Calculated properties

We ran WC on Pd$_{3}$In [P6$_{3}$/mmc] and found that its electronic DOS in a window of about ±0.2 eV centered on the Fermi energy is 0.831 states/eV per atom.

We ran revTPSS on a neutral In vacancy (VIn) in ordered In$_{0.5}$Al$_{0.5}$Sb [P$\bar{4}$m2] (simulation box of 32 atoms) (remark: doubtful: the moment doesn't fit the electron count, so bands are partly filled on this k-mesh) and found that its total spin moment per cell is 0.742 μ_B and its maximum atom-resolved spin moment is 0.024 μ_B.

When a (10$\bar{1}$0) surface slab of Rb$_{2}$AgRhCl$_{6}$ (about 12 Å thick, orientation given in the ordered crystal's axes, with cesium in place of the outermost rubidium) is calculated with DFT-r2SCAN, the E$_{vac}$ − E$_{CBM}$ is 3.20 eV.

We ran r²SCAN+D3(BJ) on a free-standing 2D crystal of NbMoS$_{2}$Se$_{2}$ [Cm] (1-layer) (remark: doubtful) and found that its vacuum work function is 5.69 eV.